Calculated properties

Calculations on BiSc$_{3}$Te$_{2}$ [Immm, No. 71] with HSE06 yield a calculated E$_{g}$ of 0.00 eV. With v2-sregTM, we obtain for Sc8C2O [C2/m] a D(E) averaged from about 0.4 eV below to about 0.4 eV above E$_{F}$ of 1.031 states/eV per atom.